Calculated properties

Ti6Ni4InGa (I4/mmm) by PBEsol => B_0 145 GPa
ZnAg2SiS4 (Pmn21) by PBEsol => B_0 71 GPa
YGe3 (Pm-3m, No. 221) by PBEsol => B_0 81 GPa
Al2B4AsP3Sb2 (Cm, No. 8) by PBEsol => B_0 105 GPa